Simulation summary

With r2SCAN, we obtain for a Ga atom (bonded to 3 O and 1 H; to 4 O without the defect; 1.80 Å from the defect) at an O vacancy holding one H (charge +1; as H on metal; the missing O was bonded to 2 Ga and 1 Zn; nearest metals Ga at 1.8 Å, Ga at 1.9 Å, Zn at 2.6 Å, Zn at 3.0 Å and Zn at 3.2 Å) in underdense amorphous InGaZnO4 of density 5.24 g/cm³ (remark: such values missed their lab check; a learned potential made the glass) a ⁷¹Ga quadrupole coupling constant (C_Q) of 34.1 MHz and a quadrupolar asymmetry of 0.41.